Q: What does hybrid DFT (HSE06) give for O on F's site in rutile MgF2 (P42/mnm) (remark: not checked against measurements)?
A: The photoluminescence linewidth at 300 K for recombination of a valence-band hole with the defect in charge state -1 is 0.87 eV.

Q: What does DD-RSH-CAM give for a B dopant on a Ca site in Ca1 F2 (Fm-3m) (remark: this method missed its lab check on levels)?
A: The photoluminescence linewidth at 300 K for recombination of a valence-band hole with the defect in charge state -2 is 1.01 eV.

Task: estimate the hybrid DFT (HSE06) result for an Y dopant on an Al site in alpha-AlF₃ (R-3c).
Answer: emission linewidth at 300 K for electron capture by the +1 charge state 1.06 eV

Q: What does hybrid DFT (HSE06) give for the P interstitial in beta-Si₃N₄ (P6₃/m) (remark: a lower state may be missing; this method missed its lab check on levels)?
A: The photoluminescence linewidth at 300 K for recombination of a valence-band hole with the defect in charge state -1 is 0.62 eV.

Task: estimate the DD-RSH-CAM result for a Sn dopant on a P site in B3 AlP (remark: this method missed its lab check on levels).
Answer: photoluminescence linewidth at 300 K for recombination of a valence-band hole with the defect in charge state -1 0.33 eV

Q: What does hybrid DFT (HSE06) give for the Pd interstitial in wurtzite GaN (remark: a lower state may be missing; this method missed its lab check on levels)?
A: The emission linewidth at 300 K for electron capture by the +1 charge state is 0.57 eV.

Q: What does hybrid DFT (HSE06) give for a La dopant on a Zr site in ordered Hf₀.₅Zr₀.₅O₂ (P2₁) (alloy with an ordered atomic arrangement) (remark: a charge may not be stable; not checked against measurements)?
A: The emission linewidth at 300 K for electron capture by the 0 charge state is 0.83 eV.

Q: What does DD-RSH-CAM give for Zr on Y's site in rhombohedral YOF (R-3m) (remark: this method missed its lab check on levels)?
A: The photoluminescence linewidth at 300 K for recombination of a valence-band hole with the defect in charge state 0 is 0.81 eV.